DFT results

Formula & Symmetry & System & Functional & Remark & Result \\
\hline
fcc aluminium & - & single-crystalline, specularity parameter p = 0, average over crystal orientations & r2SCAN + a Boltzmann size-effect model & - & thin-film resistivity at 295 K and 5 nm thickness 6.81 μΩ-cm; thin-film resistivity at 295 K and 10 nm thickness 4.65 μΩ-cm; thin-film resistivity at 295 K and 20 nm thickness 3.44 μΩ-cm; thin-film resistivity at 295 K and 50 nm thickness 2.65 μΩ-cm \\
gas-phase reaction SiH3(NsBu2) + HF → SiH2F(NsBu2) + H2 & - & - & CCSD(T)//PBE0-D3(BJ) & not checked against measurements; the barrier from the reactants' complex may be much higher & ΔH‡ (298 K), one step, relative to separated reactants 118.0 kJ/mol \\
amorphous SiO$_2$ surface with an OH density of 4.1 nm⁻² & - & tetrakis(ethylmethylamido)hafnium adsorbed on a full inhibitor layer of butylphosphonic acid (bound by BuPO3H2 + OH* → PC4H10O3* + H2O; 3.4 per nm²), less one molecule per cell,, 1.45 nm² slab cell, gas phase at 10 Pa & transition-state theory on rev-vdW-DF2//r2SCAN+rVV10 & not checked against measurements; one patch of a glass that a learned potential made; the slab has a lower form; with estimated vibrations & log₁₀ of the equilibrium fractional surface coverage of the undissociated molecule at 250 °C, reactions excluded -8.5 \\
amorphous Si3N4 with 4.3 NH2 and 4.3 NH per nm² & - & reaction [CHO2]* + Ru(tmm)(CO)3 → [CHO2]Ru(tmm)(CO)2* + CO (Ru(tmm)(CO)3 = tricarbonyl(trimethylenemethane)ruthenium) at a full inhibitor layer of HCOOH (bound by HCOOH + NH2* → CHO2* + NH3; 4.3 per nm²), 1.16 nm² cell & r2SCAN+rVV10 & not checked against measurements; an unconfirmed saddle; its edge-sharing tetrahedra may be unusually reactive; one patch of a glass that a learned potential made; the slab has a lower form & ΔE‡ relative to the separated reactants 1.23 eV; barrier height measured from the adsorbed state 1.86 eV \\
near-interface V_O, a-Al$_2$O$_3$ on bixbyite In$_2$O$_3$(001) & - & 5.2 Å into the amorphous Al2O3 from interface 1, total charge +1, reaction: H in the O vacancy → the vacancy + H on a nearby anion & HSE06 & one path at one site in one model; may include a change elsewhere in the stack; not checked against measurements & forward reaction barrier 2.43 eV \\
the Cu adatom on fcc Cu(110) & - & in a larger cell of 160 sites, ideal cut & PBEsol & the same calculation in r2SCAN missed its lab check & migration energy along [-110] 0.31 eV; migration barrier across [-110] 0.37 eV \\
gaseous HfPhCl3 & - & name: trichloro(phenyl)hafnium & ωB97M-V//ωB97X-D3(BJ) & - & change in cation energy upon geometry optimization from the neutral structure -0.40 eV; anion relaxation energy (E$_{relaxed}$ − E$_{neutral}$ geometry) -0.28 eV \\
silver adatom on a free-standing trigonal-prismatic (2H) MoSe$_2$ monolayer & - & - & HSE06 & not checked against measurements & E$_f$(q = 0), μ_Ag = μ(fcc Ag) 2.01 eV \\
4H-SiC(0001) with all other sites capped by H & - & reaction SiH3Cl(g) → SiH3* + Cl* (dissociative adsorption) at two neighbouring top atoms (bare Si and bare Si), surface cell area 0.98 nm² & r2SCAN+rVV10 & not checked against measurements; its electronic state is in doubt & adsorption energy prior to reaction, negative for binding -0.25 eV; product energy referenced to the separated reactants -3.19 eV \\
c-CeO$_2$(110) (fluorite, Fm-3m, free-standing slab, 8 cation layers) & - & each face losing 2 O per 42 Å² and gaining 2 F for every O lost & r2SCAN+rVV10 & not checked against measurements & eff. coordination no., cation layer 1 from the surface, avg. of both faces 6.0; eff. coordination no., cation layer 2 from the surface, avg. of both faces 7.9; eff. coordination no., cation layer 3 from the surface, avg. of both faces 8.0; eff. coordination no., cation layer 4 from the surface, avg. of both faces 8.0 \\
Mg in place of Ti paired with a vacancy of O at the head-to-tail 90° domain wall on (101) in tetragonal PbTiO3 & - & charge 0, defect at (0.5, 0.5, 0.5) and (0.5, 0.5, 0) of the non-polar parent's cell, one defect per 89 Å² of wall & PBEsol on r2SCAN+rVV10 geometries & not checked against measurements; a lower bound & overall energy barrier for the domain wall to pass the defect, easier direction 0.349 eV; E$_a$ for domain-wall motion past the defect (overall, hard direction) 0.462 eV; domain-wall motion barrier without the defect, for the same wall area 0.047 eV \\
gas-phase fragmentation of the FeF$_2$⁻ anion to FeF⁻ and atomic fluorine & - & - & ωB97M-V//ωB97X-D3(BJ) & not checked against measurements & D(0 K) 5.77 eV \\
wurtzite gallium mononitride & - & O$_{i}$, charge -1, spin 1/2, about Cs symmetry, nucleus: Ga with 4 N at 1.95 to 1.99 Å, 4.31 Å from the atom with the most spin, mean of 2 alike & PBEsol on HSE06 geometries & this charge is never the stable one & C$_Q$(⁶⁹Ga) 12.1 MHz; integrated spin magnetization in the atom's Voronoi volume 0.003 electrons \\
near-surface H diffusion into the Si-terminated CoSi$_2$(111) slab & - & 2.0 × 10¹⁴ H atoms/cm², from the preferred subsurface site in the top 2.58 Å to the preferred site 2.58–5.16 Å deep, tunneling not included & BEEF-vdW + harmonic transition-state theory on rescaled rev-vdW-DF2 geometries and vibrations & not checked against measurements; the thin clean slab is slightly more stable with its upper planes slid & log₁₀[k(200 °C)/s⁻¹] 10.8; log₁₀[k(300 °C)/s⁻¹] 11.3; log₁₀[k(400 °C)/s⁻¹] 11.6 \\
w-AlN:In with In at 16.7% of cation sites & - & (0001) film, biaxial strain ε = +3%, one quasi-random cation arrangement in an Al$_{40}$In$_8$N$_{48}$ cell & PBEsol & the same calculation in r2SCAN+rVV10 missed its lab check & ε∞ (E ⊥ c) 5.12; electronic contribution-only relative permittivity ε$_∞$,33, 3 ∥ c 5.31 \\
phosphosilicate glass with one P to eight Si (modelled as Si32P4O74) & - & one He atom, at one cell's bottleneck, in a ring of 9 Si, 1 P and 10 O atoms, centred 2.21 Å from the nearest atom of the undisturbed glass, closest contact He to O 2.41 Å & r2SCAN on r2SCAN+rVV10 geometries & not checked against measurements; the glass is a bond-switching model & permeation activation energy E$_P$ (maximum along the most favorable pathway through the glass, measured from the free gas) 0.22 eV; activation energy for diffusion, from the most stable site to the top of the easiest path through the glass 0.23 eV \\
carbon & Fd-3m & ordered alloy formed by replacing 1 out of every 16 C atoms with Ga, neutral C$_{15}$Ga supercell, space group F-43m, (111)[11-2] shear, all other stress components relaxed & r2SCAN & on a k-mesh that may miss the band edges & computed E$_g$ at a shear strain of 0% (highest filled to lowest empty state, 0 if the solute contributes carriers) 0.00 eV; computed E$_g$ at a shear strain of 1.4% (highest filled to lowest empty state, 0 if the solute contributes carriers) 0.00 eV; computed E$_g$ at a shear strain of 3.5% (highest filled to lowest empty state, 0 if the solute contributes carriers) 0.00 eV; computed E$_g$ at a shear strain of 7% (highest filled to lowest empty state, 0 if the solute contributes carriers) 0.00 eV; computed E$_g$ at a shear strain of 10.5% (highest filled to lowest empty state, 0 if the solute contributes carriers) 0.00 eV; computed E$_g$ at a shear strain of 14% (highest filled to lowest empty state, 0 if the solute contributes carriers) 0.00 eV \\
V_O containing one H in amorphous In_1Ga_1Zn_2O_x & - & charge -1, with H bonded to Ga at 1.65 Å, Zn at 1.82 Å, In at 2.22 Å, and 2.62 Å from the nearest O & r2SCAN & a learned potential made the glass; this method's wavenumbers just missed their lab check & wavenumber of the stiffest harmonic H mode 1657 1/cm; Bader charge on H -0.49 e \\
gas-phase ion-pair formation e⁻ + InMe2(dmp) → InMe(dmp)⁺ + CH3⁻ + e⁻ & - & dmp: 3-dimethylaminopropyl & r2SCAN-D4//ωB97X-D3(BJ) & not checked against measurements & thermochemical threshold E$_{th}$(0 K) 7.62 eV \\
an adatom of Se on free-standing monolayer GeSe (puckered) & - & - & r2SCAN+rVV10 & one charge is never the lowest in HSE06 (negative U); an unsure charge correction; such values missed their lab check & transition level ε(-1/-2) measured from the VBM 1.46 eV; transition level ε(-1/-2) measured down from the CBM 0.14 eV; vacuum-referenced (-1/-2) charge transition level -3.52 eV \\
wurtzite indium mononitride & P6$_3$mc & Sb$_{In}$, q = +2, defect density 1×10²⁰ cm⁻³, without phonon-carrier scattering, orientational average & PBEsol (partly with r2SCAN force constants) + T-matrix and Boltzmann transport & the same calculation in r2SCAN missed its lab check on dopants that give free carriers; the defect's scattering is probably a little low; the host's gap nearly or wholly closes in this functional & phonon thermal conductivity at 300 K with defect-induced force-constant changes but no mass difference 75.6 W m⁻¹ K⁻¹ \\
polar o-phase (Pca21) Hf$_{0.5}$Zr$_{0.5}$O$_2$ (101) film with 12 layers of metal ions and vacuum on both sides & - & bare faces, alternately stacked Hf and Zr planes, polar direction parallel to c & r2SCAN on r2SCAN+rVV10 geometries & not checked against measurements; includes the effect of the field from its faces' net charge; it may have no barrier to the lower form; only metastable & surface excess energy per unit area relative to the parent crystal, averaged over both sides 2.059 J/m^2; E$_{rel}$ (reference: bulk monoclinic P21/c) 448.8 meV per cation \\
reaction of gaseous TaCl$_5$ with 13/2 SiHCl$_3$(g) to give solid TaSi$_2$, 9/2 SiCl$_4$(g) and 13/2 HCl(g) & - & - & rev-vdW-DF2 & this method missed its lab check, putting depositions too far uphill & ZPE-uncorrected reaction energy (electronic energies only) 3.69 eV; reaction free energy at 200 °C with each gas at 1 bar 1.89 eV; reaction free energy at 300 °C with each gas at 1 bar 1.54 eV; reaction free energy at 400 °C with each gas at 1 bar 1.19 eV \\
thiospinel Rh$_2$CuS$_4$ & - & r2SCAN-optimized geometry & HSE06 & - & specific Sharvin conductance, (001) plane 0.264 ×10¹⁵ S/m²; specific Sharvin conductance, (110) plane 0.310 ×10¹⁵ S/m²; specific Sharvin conductance, (111) plane 0.335 ×10¹⁵ S/m² \\